First-principles data

- theta-Al2O3 (space group C2/m), vacancy of Al, charge -2, spin 1/2, on the Al site with 4 O at a mean 1.77 Å, about Cs symmetry, nucleus: Al with 4 O at 1.75 to 1.80 Å, 3.13 Å from the atom with the most spin, mean of 2 alike: r2SCAN on HSE06 geometries (remark: the isotropic part lacks core polarization) ²⁷Al Fermi contact coupling A_iso -1.22 MHz, ²⁷Al dipolar hyperfine coupling b (A∥ = a_iso + 2b) 0.56 MHz